Q: What does DFT-HSE06 give for hexagonal Ti<sub>3</sub>Ir<sub>2</sub>PtAl<sub>3</sub> (space group P-62m, no. 189) (remark: without LO-TO splitting)?
A: The top optical phonon is 395 cm⁻¹.